YbRh [No. 221] was studied in DFT (r2SCAN), where its orbital-resolved DOS at E$_F$ for Yb 5d (eV⁻¹ per Yb atom) equals 0.33, its orbital-resolved DOS at E$_F$ for Yb 4f (eV⁻¹ per Yb atom) equals 2.87 and its orbital-resolved DOS at E$_F$ for Rh 4d (eV⁻¹ per Rh atom) equals 0.29.
ordered YTe$_{0.25}$Se$_{0.75}$ [No. 194] was studied in r²SCAN+rVV10, where its stiffness matrix element C$_{11}$ equals 112 GPa, its stiffness matrix element C$_{12}$ equals 62.7 GPa, its stiffness matrix element C$_{13}$ equals 66.7 GPa, its stiffness matrix element C$_{33}$ equals 117 GPa and its stiffness matrix element C$_{44}$ equals 68.1 GPa.
Within DFT (r2SCAN), Ti4Ni2P3 [Amm2] is found to have an EFG V$_{zz}$ (Ni) of 1.26 ×10²¹ V/m², an EFG asymmetry (Ni) of 0.61, an absolute value of eQV_zz/h at the nickel nucleus of 4.92 MHz and a highest zero-field quadrupole resonance frequency of the Ni nuclei of 2.61 MHz.
ordered In$_{0.5}$Al$_{0.5}$F$_2$ [No. 123] was studied in r²SCAN shifted to the HSE06 gap, where its refractive index perpendicular to the c axis at 589 nm equals 1.88 and its index of refraction along c at a wavelength of 589 nm equals 1.72.
Within r²SCAN+rVV10, C$_6$H$_{16}$N$_6$O$_{10}$Zn [No. 15] is found to have a mean Bader charge on zinc atoms of 1.42 e, a mean Bader charge on carbon atoms of 1.77 e, a mean Bader charge on oxygen atoms of -1.26 e, a mean Bader charge on nitrogen atoms of -1.33 e and a mean Bader charge on hydrogen atoms of 0.53 e.
Ni$_2$MnSe$_4$ [No. 12] was studied in DFT (r2SCAN), where its max. atomic-sphere spin moment m$_s$ equals 3.86 Bohr magnetons.
Within r²SCAN+rVV10, the Mössbauer signal from 119Sn nuclei in Sr$_2$InSnN [No. 11] is found to have a chemical isomer shift of tin relative to SnO$_2$ or CaSnO$_3$ of 1.95 mm/s, a Sn quadrupole splitting of 0.31 mm/s, an EFG V$_{zz}$ (Sn) of -3.65 ×10²¹ V/m² and an EFG asymmetry (Sn) of 0.48.
Na4Li5(BO3)3 [C2/c] was studied in DFT (r2SCAN), where its shortest B–O distance equals 1.37 Å, its shortest Li–O distance equals 1.87 Å and its shortest Na–O distance equals 2.25 Å.
Within DFT (r2SCAN), YNiGa3Ge [I4mm] is found to have an absorptive part of the interband relative permittivity at 3 eV of 18 and an absorptive part of the interband relative permittivity at 5 eV of 8.5.
K$_2$CdNpSe$_4$ [No. 10] was studied in r²SCAN+rVV10, where its VB1–VB2 splitting in the spin channel of the VBM equals 0.23 eV.
RbScCr$_2$O$_8$ [No. 12] was studied in DFT (r2SCAN), where its ∂E$_g$/∂p equals 49.1 meV/GPa, its theoretical derivative of the band gap with respect to ln V equals -0.96 eV, its theoretical rate of change of the minimum vertical gap with the natural logarithm of volume equals -1.16 eV and its hydrostatic bulk modulus equals 19.6 GPa.
Rb$_3$(SO$_4$)F [No. 140] was studied in DFT (r2SCAN), where its average electron effective mass equals 0.47 mₑ.
MgPd$_6$Sb$_2$ [No. 189] was studied in DFT (r2SCAN), where its enthalpy of formation equals -0.47 eV per atom.
CaPb$_3$Br$_8$ [No. 166] was studied in DFT (r2SCAN), where its band gap E$_g$ neglecting spin-orbit coupling (r2SCAN) equals 3.29 eV.
Within hybrid DFT (HSE06), KLiInF$_5$ [No. 15] is found to have a theoretical smallest direct gap of 7.45 eV and a theoretical SOC-corrected band gap of 7.44 eV.
Sc3Hf2NbN6 [C2/m] was studied in DFT (r2SCAN), where its enthalpy of formation equals -1.98 eV per atom.
Pd2AuSn2 [P3m1] was studied in DFT (r2SCAN), where its n(Sn 5p) per atom summed over filled states equals 2.6 and its barycentre of the filled part of the Sn 5p band referenced to the Fermi energy equals -3.64 eV.
SrNiF$_4$ [No. 14] was studied in r²SCAN+U, where its n(Ni 3d) per atom summed over filled states equals 8.1, its centroid of the occupied Ni 3d PDOS (E$_{VBM}$ = 0) equals -1.54 eV, its n(F 2p) per atom summed over filled states equals 5.8 and its centroid of the occupied F 2p PDOS (E$_{VBM}$ = 0) equals -2.72 eV.
Within hybrid DFT (HSE06), MgV$_2$Se$_4$ [No. 12] is found to have a theoretical smallest direct gap of 1.46 eV.
RbBe$_2$(BO$_3$)F$_2$ [No. 167] was studied in r²SCAN shifted to the HSE06 gap, where its optical absorption edge at 1 μm⁻¹ (direct transitions only) equals 8.60 eV, its theoretical blueshift of the absorption onset from the bandgap equals 0.67 eV, its optical absorption edge at 10 μm⁻¹ (direct transitions only) equals 9.70 eV, its direct-transition absorption coefficient α(589 nm) equals 0.00 per μm and its theoretical maximum power conversion efficiency of a 0.5 μm thick solar cell from direct absorption equals 0.0 %.
C$_{18}$H$_{14}$MnN$_8$O$_4$ [No. 2] was studied in r²SCAN+rVV10, where its compression modulus equals 15 GPa.
NiFeTe$_2$ [No. 115] was studied in r²SCAN+rVV10, where its EFG V$_{zz}$ (Ni) equals 2.68 ×10²¹ V/m², its EFG asymmetry (Ni) equals 0.00, its absolute value of eQV_zz/h at the nickel nucleus equals 10.5 MHz, its highest zero-field quadrupole resonance frequency of the Ni nuclei equals 5.24 MHz, its EFG V$_{zz}$ (Fe) equals -1.05 ×10²¹ V/m² and its EFG asymmetry (Fe) equals 0.00.
YHf$_3$Fe$_8$ [No. 160] was studied in DFT (r2SCAN), where its nearest-neighbour spacing d(Fe–Fe) equals 2.49 Å, its shortest Hf–Fe distance equals 2.89 Å and its shortest Y–Fe distance equals 2.95 Å.
Within DFT (r2SCAN), Ca2MgAsN [P4/mmm] is found to have a Pugh's ratio B/G of 1.18, a longitudinal sound velocity of 6.84 km/s, a transverse speed of sound of 4.31 km/s, an average acoustic velocity of 4.74 km/s, a θ$_D$ of 528 K and a minimum lattice thermal conductivity of 1.2 W/m-K.